First-principles data

According to rev-vdW-DF2, an ordered monolayer of the carboxylic acid C5H10O2 (R-COOH → RCOO* + ½ H2, R = butyl) on pristine Mo(110) (surface density 4.09 molecules per nm², 2 in each cell) (remark: a carboxylate has bent over, and binds through its carbon too) has a n(gauche) for the tail bonds of 0 per cell, a mean number of adsorbate–substrate bonds of 6 per molecule, a mean bond length between adsorbate O and surface Mo of 2.18 Å and a mean bond length between adsorbate C and surface Mo of 2.44 Å. At the rev-vdW-DF2 level, an ordered monolayer of the phosphonic acid C8H19O3P (R-PO(OH)2 → RPO3H* + ½ H2, R = octyl) on bare Cu(111) (5.21 molecules per nm², 2 per cell) shows a n(gauche) for the tail bonds of 0 per cell, a mean number of adsorbate–substrate bonds of 3 per molecule and a mean bond length between adsorbate O and surface Cu of 2.16 Å. According to rev-vdW-DF2, an ordered monolayer of the silanetriol C8H20O3Si (O-H* + R-Si(OH)3 → O-Si(OH)2R* + H2O, R = octyl) on hydroxylated α-Al2O3(0001) slab with 15.3 bridging OH per nm² of surface (surface density 3.41 molecules per nm², 2 in each cell) (remark: the silanes aren't cross-linked) has a n(gauche) for the tail bonds of 0 per cell, a mean number of adsorbate–substrate bonds of 1 per molecule and a mean bond length between adsorbate Si and surface O of 1.67 Å.